At the hybrid DFT (HSE06) level, near-interface Ti_In plus H in an a-HfO2/a-In2O3 stack (d_int = 3.0 Å (in a-In2O3, from interface #1)) (remark: one site in one model; its depth differs with its charge; not checked against measurements) shows a H dissociation energy to interstitial H 4.9 Å into a-In2O3, E_F at the VBM of a-In2O3 of -0.42 eV and a binding energy of H relative to interstitial H at 4.9 Å into the amorphous In2O3, positive for bound, E_F at the a-In2O3 midgap of -0.42 eV.